Simulation summary

Compound, Symmetry, Case, Theory, Electron effective mass [m_e], expt.
zincblende cadmium telluride, -, "+1.5% biaxial strain in the (001) plane, other dimensions held", LDA, 0.04, "unstrained CdTe (cubic, F-43m): electron mass 0.096 m_e"
Sc2GaN3, Immm, -, r²SCAN, 0.41, -